MgAg7Zn5 [No. 44]
functional: r2SCAN meta-GGA
reflectance (450 nm): 78 %
reflectance (550 nm): 77 %
reflectance (633 nm): 78 %
reflectance (650 nm): 77 %

Ba6Sn2NF [No. 225]
functional: r²SCAN+rVV10
electrons per atom (filled shells, N 2p): 4.8
band centre from the Fermi level (filled shells, N 2p): -2.25 eV
electrons per atom (filled shells, F 2p): 5.7
band centre from the Fermi level (filled shells, F 2p): -7.48 eV

YCBr [C2/m]
functional: r²SCAN+rVV10
plasma frequency: 3.80 eV
rms Fermi velocity: 7.04 ×10⁵ m/s
resistivity times mean free path: 25.6 ×10⁻¹⁶ Ω m²
lowest plasma frequency: 0.39 eV
highest plasma frequency: 5.24 eV
resistivity times mean free path along best axis: 13.6 ×10⁻¹⁶ Ω m²

Tl2CuCdBr6 [No. 87]
functional: r²SCAN+rVV10
electron effective mass: 3.30 electron masses

SrLaI4 [No. 15]
functional: r²SCAN+rVV10
states at the Fermi level: 0.003 per eV per atom

RbPb2InCl8 [No. 10]
functional: r²SCAN+rVV10
nearest neighbours (In–Cl): 2.52 Å
nearest neighbours (Pb–Cl): 2.81 Å
nearest neighbours (Rb–Cl): 3.11 Å

Ba4Co3NbO12 [P1]
functional: r²SCAN+U
hole mass (at 5° from b): 1.9 m_e
hole mass (at 23° from the normal to the bc plane): 24 m_e
hole mass (at 13° from the normal to the ab plane): 40 m_e

Mg8RuPt2 [No. 71]
functional: r2SCAN meta-GGA
absorption of a small sphere in water (400 to 700 nm): 18 μm²/μm³
absorption of a small sphere in water (700 to 1350 nm): 5.4 μm²/μm³

manganese tris(metaphosphate) (MnP3O9) [No. 56]
functional: r²SCAN+U
energy above hull: 0.0 meV/atom
density: 2.90 g/cm³

Y3Ag4Ga2 [C2/m]
functional: r2SCAN meta-GGA
elastic constant (C44): 33.8 GPa
elastic constant (C55): 33.8 GPa
elastic constant (C66): 32.9 GPa
elastic constant (C15): -13.8 GPa
elastic constant (C25): -13.9 GPa
elastic constant (C35): -15.8 GPa

C17H14CuN5S [No. 2]
functional: r²SCAN+rVV10 shifted to the HSE06 gap
refractive index at long wavelengths: 1.83
electronic permittivity: 3.35
refractive index at 589 nm: 1.89
birefringence at long wavelengths: 0.185
birefringence at 589 nm: 0.209
Abbe number: 18

LaNiRhSb2 [No. 129]
functional: r2SCAN meta-GGA
sizes of spin moments (with spin-orbit coupling, Rh): 0.42 μB

La4Ir7Ge6 [No. 229]
functional: r2SCAN meta-GGA
mean Bader charge (La): 1.58 e
mean Bader charge (Ir): -0.89 e
mean Bader charge (Ge): -0.02 e

Y4ZnGe3 [Pmm2]
functional: r2SCAN meta-GGA
elastic constant (C44): 51.5 GPa
elastic constant (C55): 42.3 GPa
elastic constant (C66): 84.1 GPa

sodium bismuth tetrafluoride (NaBiF4) [No. 123]
functional: r²SCAN shifted to the HSE06 gap
onset of direct absorption at 1 per μm: 6.48 eV
calculated onset above band gap: 1.40 eV
onset of direct absorption at 10 per μm: 7.01 eV
direct absorption at 589 nm: 0.00 per μm
efficiency of an ideal solar cell 0.5 μm thick by direct absorption: 0.0 %

Nb2BS MAX phase
functional: r2SCAN meta-GGA
states at the Fermi level per eV per atom of its element (Nb 4d): 0.52
states at the Fermi level per eV per atom of its element (B 2p): 0.080
states at the Fermi level per eV per atom of its element (S 3p): 0.10